DFT results

Formula  Space group  measured  Method  Remark  Calculated band-gap energy [eV]
FeSi-type OsSi  P2$_{1}$3, #198  band gap = 0.34 eV (cubic FeSi type, 300 K)  OFR2  -  0.5
Nd$_{2}$Te$_{3}$  Pnma, #62  Nd2Te3 (Th3P4 type, I-43d): band gap = 0.6 eV  HSE06+D3  4f levels left out  0.2